crystal  space group  case  theory  remark  result
ordered ZrTe0.5Se1.5  Cm  -  r2SCAN  -  heat of formation -1.25 eV atom⁻¹
TiRuPtAl  P4mm  -  r²SCAN+D3(BJ)  -  heat of formation -0.97 eV atom⁻¹
CaCu5-type NdPt5  -  -  r2SCAN  -  mean density of states in a window of roughly ±0.4 eV centred on E_F 1.058 states/eV per atom; near-E_F spin polarization 43.14 %; largest single-site spin moment (m_max) 3.286 μ_B
RbTlC2O6  R-3  neutral He interstitial, 40-atom cell  HSE12  -  theoretical widest gap in the density of states around E_F 3.894 eV; theoretical HOMO-LUMO gap 3.894 eV
Ti3ZnCN  P-3m1  neutral B interstitial, 48-atom cell  r2SCAN  -  largest host-atom relaxation distance 0.295 Å
Al4SbTe3  I4/mmm  -  WC  -  mean density of states in a window of roughly ±0.4 eV centred on E_F 0.329 states/eV per atom
BaBr2F8  I-4  neutral F monovacancy (site 1 of 4), 44-atom cell  vdW-DF2  -  total magnetic moment per cell 1 μ_B; largest single-site spin moment (m_max) 0.548 μ_B
ZnTe2V2O10  P-1  neutral Te vacancy, 30-atom cell  r2SCAN  -  average nearest-neighbor outward relaxation at the defect site 0.364 Å; largest host-atom relaxation distance 1.203 Å
Sc2ZnN  Cmcm  -  PBEsol  -  mean density of states in a window of roughly ±0.2 eV centred on E_F 0.470 states/eV per atom
ordered CuTe0.5S0.5  P21  -  r2SCAN  -  theoretical band gap E_g 0.00 eV
KAlSiO4  I-4  neutral Si self-interstitial, 28-atom cell  LAK  -  total magnetic moment per cell 2 μ_B; largest single-site spin moment (m_max) 0.566 μ_B
InHBr  C2/m  (001) surface plane, 13.4 Å film  HSE06  -  ionisation energy 5.56 eV
MoRh3Zn2  P4/mmm  (101) surface, 8.2 Å film  r2SCAN  -  surface energy γ 2.27 J/m^2
Pb4Sn3S7  R3m  -  r2SCAN  -  heat of formation -0.55 eV atom⁻¹
Ga2BN2P  Imm2  (100) surface plane, 4.8 Å film  r2SCAN  -  theoretical band gap E_g 0.99 eV
LaAuS2  Pmma  -  PET-MAD-S 1.6 (machine-learned potential)  -  lowest zone-center optical phonon frequency (negative if imaginary) 30.95 cm^-1
TiNbMnRu  -  slab model of the (110) surface, about 9 Å thick, with Co for the outermost Mn  PBEsol  -  average nearest-neighbour interatomic distance 2.533 Å; out-of-plane distance between the outermost atoms 6.553 Å; nearest-neighbour separation between a substitutional atom and the host film 2.406 Å
Sc6WSb2  P-62m  (10-10) surface plane, 6.5 Å film  r2SCAN  -  average nearest-neighbour interatomic distance 2.851 Å; height difference between the highest and lowest nuclei in the film 4.646 Å; smallest interatomic separation 2.724 Å
Mo3VS4Te4  Pm  substitutional Cl impurity at the Te site (site 3 of 4), 1 in 8  PET-OMAD-S (machine-learned potential)  doubtful: it includes the strain energy of another functional's geometry  substitutional energy -0.38 eV
Cu4As  I4/m  -  HSEsol  -  mean density of states in a window of roughly ±0.2 eV centred on E_F 0.232 states/eV per atom
BaBi2O6  Fddd  (010) surface plane, 6.1 Å film  PBEsol  -  electron affinity 5.03 eV
Ba2VS4  I4/mmm  Nb substituting for V, 1 in 5  r²SCAN+rVV10  doubtful: it includes the strain energy of another functional's geometry  substitutional energy -1.37 eV
In2GaAlTe4  I-42m  -  HSE06  -  theoretical widest gap in the density of states around E_F 0.282 eV; theoretical HOMO-LUMO gap 0.282 eV
LaFI2  -  Y substituting for La in a sheet, 1 in 9  HSE06  -  ionisation energy 7.15 eV